Computed values

formula, space group, system, method, remark, me* [m_e]
CoSb2O6, P-31m, -, HLE16, not the ground state; doubtful, 3.72
Li2RaGeTe2Se2, Fmm2, -, LAK, -, 0.39
Al2S2Se, C2/m, -, MGGAC, -, 0.66
NbV3O10, P1, -, DFT-r2SCAN, -, 1.85
Ga3TeSeS, Cm, "freestanding sheet, 2-layer stack", rVV10, -, 0.15
Pb2GeBr6, P-31m, -, DFT (LDA), -, 0.36
Be2Ge2PSbAs2, C2, -, GAM, doubtful, 0.35
Cd2Zn4S3Se3, Cm, -, WC, -, 0.10
Zr4O4TeS3, I4mm, -, r²SCAN+D3(BJ), doubtful, 0.43
CdSn2I6, C2/m, -, DFT (LDA), -, 0.40
Y2CuS2Te2O14, P-1, -, DFT-PBEsol, doubtful, 3.89
Cd3Zn2SeTe4, Imm2, -, HISS, -, 0.12
BaSrCa2Bi2S, Fmm2, -, DFT-PBEsol, -, 0.19
CaLaAsSe, R3m, -, optB88-vdW, -, 0.32
Ga3Al2P4Sb, R3m, -, HISS, -, 0.35
Cd3HgS2Te2, P3m1, -, DFT-HSE06, -, 0.10
Ca5MgTe4S2, C2/m, -, DFT-PBEsol, doubtful, 0.39
In3Ga2AsSb4, Imm2, -, DFT-HSE06, doubtful: the gap is so narrow that the bands may be inverted, 0.02
MgCdSeTe, R3m, -, DFT-r2SCAN, -, 0.16
ScAuSnS2Se, Cmcm, -, DFT-PBEsol, -, 0.33
AlInGa4SeS5, Cm, -, DFT (LDA), -, 0.19
Pb5S2I6, C2/m, "freestanding sheet, 3-layer stack", DFT-HSE06, -, 0.39
Sn3ZnO4, Amm2, "freestanding sheet, 1-layer", BEEF-vdW, -, 2.03
CsKO8Br2, R-3m, -, mTASK, -, 1.51
Ga2S2Te, Cc, -, DFT-r2SCAN, -, 0.30
boron monoselenide (BSe), R3m, "freestanding sheet, 4-layer stack", TASK, doubtful, 0.29
ordered Zn0.2Cd0.8Se, I-4, -, DFT-PBEsol, -, 0.06
Mo4S5Se2Te, Pm, "freestanding sheet, 2-layer stack", rVV10, -, 0.59
Bi5SbS4Te5, Cm, "freestanding sheet, 1-layer", SG4, -, 0.11
Cd6SSe4Te, C2, -, DFT (LDA), doubtful: the gap is so narrow that the bands may be inverted, 0.03
Zn3P2O8, P-1, -, DFT-HSE06, -, 0.43
Sr3In3SnGe2H3, R3, -, rSCAN, -, 0.26